With r²SCAN, we obtain for Y₇Pt₃ in P6₃mc, No. 186 a magnetization M of 0.25 Bohr magnetons per atom.